Calculated properties

compound & case & theory & remark & net Ru GPC at 300 °C [atoms/nm²] \\
\hline
RuCp2/purge/O$_3$/purge/H$_2$/purge sequence for thermal ALD of Ru on Ru(10$\bar{1}$1) & doses: 10 Pa for 2 s then 100 Pa for 10 s then 100 Pa for 10 s, with 5 s purges & a mean-field microkinetic model on r²SCAN+rVV10//rev-vdW-DF2 (worse than guessing on published processes) & this model missed its lab check; the model has no sink for the precursor's carbon, so any that stays limits growth; no growth of Ru; that may be false, as this functional puts deposition too far uphill; a gap in growth may be false, as a full layer can jam in the model & 0.00 \\